According to DFT (r2SCAN), W3Mo3Ta2 (space group Pmmn, No. 59) (2/2 superlattice) has a mean Mo–neighbor distance (8 nearest neighbors) of 2.759 angstrom.
At the DFT (r2SCAN) level, Hf8VMo (space group P21/m) (2 + 2 superlattice) shows a mean Mo–neighbor distance (8 nearest neighbors) of 2.899 angstrom and a mean V–neighbor distance (8 nearest neighbors) of 2.919 angstrom.